Calculated properties

We ran r²SCAN on BaSrZn2O2Se2 in P3m1, no. 156 and found that its static εr is 10.9.
We ran r²SCAN and r²SCAN+rVV10 on cubic antiperovskite K3AuO and found that its static εr is 12.3.
When Ga2Te5 in Cmc21, no. 36 is calculated with r²SCAN and r²SCAN+rVV10, the static εr is 37.6.
When fluorite-type SrCl2 in Fm-3m is calculated with r²SCAN and r²SCAN+rVV10, the static εr is 7.0. Experiment gives it a static permittivity of 9.19 (298 K).
We ran r²SCAN on Sb3O4Cl in P2/c, no. 13 and found that its static εr is 48.3.
We ran r²SCAN+U and HSE06 on Sr3Fe2(SeO3)6 in R-3c, no. 167 and found that its static εr is 8.7.